Crystal  Case  Functional  Remark  min. d(Ru–Ti), adsorbate Ru to surface Ti [Å]
Ru(EtCp)2 adsorbed on bare Ti(0001)  coverage 0.84 per nm², intact  vdW-DF2  partly dissociated, with a bond stretched by over 18%; at best metastable, as a reacted form is lower in r2SCAN+rVV10  2.64